Computed values

Crystal & Space group & Case & Functional & Remark & ¹⁷O principal hyperfine coupling constant (smallest in magnitude) [MHz] & ¹⁷O HFC principal value A$_{ii}$ (second largest in magnitude) [MHz] & Principal component of A(¹⁷O) with the largest absolute value [MHz] & Core contribution to the ¹⁷O Fermi contact term [MHz] \\
\hline
wurtzite ZnO & P63mc & Si on Zn's site next to a vacancy of Zn, charge +2, spin 1, about Cs symmetry, nucleus: O with 4 Zn at 1.95 to 1.98 Å, 3.03 Å from the atom with the most spin, mean of 2 alike & HSE06 & - & 0.89 & 0.93 & -7.47 & 2.31 \\
rutile TiO$_{2}$ & - & Mg on the Ti site (Mg$_\text{Ti}$), charge -1, spin 1/2, about Cs symmetry, nucleus: O with 1 Mg at 2.08 Å and 2 Ti at 2.08 to 2.10 Å, with the most spin & HSE06 & this charge is never the stable one & 81.1 & 82.5 & -310 & 112 \\
monoclinic HfO$_{2}$ & - & Mo on the Hf site (Mo$_\text{Hf}$), charge 0, spin 1, about C1 symmetry, nucleus: O with 2 Hf at 2.04 to 2.11 Å and 1 Mo at 2.05 Å, 2.05 Å from the atom with the most spin & HSE06 & - & 2.37 & -5.05 & 7.32 & 2.90 \\
β-Ga$_{2}$O$_{3}$ & - & As on the O site (As$_\text{O}$), charge +2, spin 1/2, on the O site with 3 Ga at a mean 1.91 Å, about C1 symmetry, nucleus: O with 1 As at 1.83 Å and 2 Ga at 1.93 to 2.13 Å, 1.83 Å from the atom with the most spin & HSE06 & this charge is never the stable one & 2.33 & 5.33 & -25.8 & 6.67 \\
low quartz (SiO$_{2}$) & - & Sn on the Si site neighboring an O self-interstitial (Sn$_\text{Si}$–O$_\text{i}$), charge +2, spin 1, about C1 symmetry, nucleus: O with 1 O at 1.22 Å, part of the defect and with the most spin & HSE06 & - & 73.2 & -87.6 & -104 & 91.6 \\
sapphire (Al$_{2}$O$_{3}$) & - & As on the Al site (As$_\text{Al}$), charge -3, spin 1/2, about C1 symmetry, nucleus: O with 3 Al at 1.77 to 1.91 Å and 1 As at 2.01 Å, 2.01 Å from the atom with the most spin & HSE06 & this charge is never the stable one & -17.9 & -19.3 & -42.3 & 5.08 \\
ZnGaInO$_{4}$ & P2/m & F in an interstitial position (F$_\text{i}$), Ga and Zn ordered in rows, charge 0, spin 1/2, about Cs symmetry, nucleus: O with 2 Ga at 1.81 to 2.00 Å, with the most spin & HSE06 & - & 58.6 & 59.1 & -219 & 80.3 \\
bixbyite Y$_{2}$O$_{3}$ & - & O self-interstitial (O$_\text{i}$), charge +1, spin 1/2, about C1 symmetry, nucleus: O with 1 O at 1.32 Å and 3 Y at 2.31 to 2.60 Å, 1.32 Å from the atom with the most spin & HSE06 & - & 35.6 & 39.1 & -171 & 56.0 \\
Si$_{2}$N$_{2}$O & Cmc2$_{1}$ & O-on-N antisite defect neighboring H in an interstitial position (O$_\text{N}$–H$_\text{i}$), charge -1, spin 1/2, about C1 symmetry, nucleus: O with 2 Si at 1.66 to 1.76 Å, 1.76 Å from the atom with the most spin & HSE06 & this charge is never the stable one & -56.9 & -58.7 & -158 & 26.4 \\
rutile SnO$_{2}$ & - & Mg on the Sn site (Mg$_\text{Sn}$), charge 0, spin 1, about C2v symmetry, nucleus: O with 2 Sn at 2.15 to 2.18 Å and 1 Mg at 2.22 Å, with the most spin, mean of 2 alike & HSE06 & - & 40.2 & 41.6 & -158 & 57.0 \\
rock-salt MgO & - & vacant Mg site (Va$_\text{Mg}$), charge +2, spin 2, about D4h symmetry, nucleus: O with 6 Mg at 2.06 to 2.14 Å, 2.95 Å from the atom with the most spin, mean of 8 alike & HSE06 & HSE06, which gave the structure, may spread the hole too far & 0.86 & 0.89 & -2.93 & 1.00 \\
monoclinic ZrO2 & P21/c & interstitial N, charge -2, spin 1/2, about C1 symmetry, nucleus: O with 4 Zr at 2.09 to 2.87 Å, 2.42 Å from the atom with the most spin & HSE06 & this charge is never the stable one & 0.92 & 2.25 & -6.79 & 2.45 \\
ZrHfO$_{4}$ & Pc & Cu on the Hf site (Cu$_\text{Hf}$), polar orthorhombic phase, Hf and Zr in alternate (001) planes, charge 0, spin 3/2, about C1 symmetry, nucleus: O with 1 Cu at 1.96 Å and 2 Zr at 2.03 to 2.15 Å, 1.96 Å from the atom with the most spin & HSE06 & a lower, rearranged state exists & -7.18 & -7.94 & -43.5 & 10.1 \\
c-In$_{2}$O$_{3}$ & - & O self-interstitial (O$_\text{i}$), charge -1, spin 1/2, about C1 symmetry, nucleus: O with 4 In at 2.10 to 2.42 Å and 1 O at 2.23 Å, 2.23 Å from the atom with the most spin & HSE06 & this charge is never the stable one & -29.4 & -29.8 & -159 & 37.1 \\
argutite (GeO$_{2}$) & - & Al on the Ge site (Al$_\text{Ge}$), charge 0, spin 1/2, about Cs symmetry, nucleus: O with 3 Ge at 1.86 to 1.92 Å, 2.65 Å from the atom with the most spin, mean of 2 alike & HSE06 & - & 2.23 & 2.57 & -9.85 & 3.03 \\
HfSiO4 & I41/amd & Al on Si's site, charge +1, spin 1, about C2 symmetry, nucleus: O with 1 Si at 1.63 Å and 2 Hf at 2.13 to 2.27 Å, 2.77 Å from the atom with the most spin, mean of 2 alike & HSE06 & a lower, rearranged state exists & 0.51 & 0.57 & -7.04 & 1.97 \\